Simulation summary

HSE gives wurtzite Al0.67Sc0.33N containing 2.08 at.% yttrium relative to total cations (stress-free, one quasi-random Al31Sc16YN48 cell, single domain) (remark: not checked against measurements) a C11 of 308 GPa, a C12 of 148 GPa, a C13 of 134 GPa, a C33 of 203 GPa and a C44 of 103 GPa.
r2SCAN+rVV10 predicts that the reaction AlMe2(OiPr) → AlMe(OiPr)* + Me* (AlMe2(OiPr) = isopropoxodimethylaluminium) at a full inhibitor layer of bis(dimethylamino)dimethylsilane (bound by SiMe2(NMe2)2 → SiC4H12N* + C2H6N*; 1.3 per nm²) on clean (110) facet of W (1.48 nm² cell) (remark: not checked against measurements; from a constrained structure, not a true saddle; the inhibitors move aside, over an unknown barrier; the top may be a constrained point on the way into the layer) has an E_TS relative to the separated reactants of 0.82 eV and a ΔE_TS, inhibited minus uninhibited surface, each at its best site of 3.80 eV.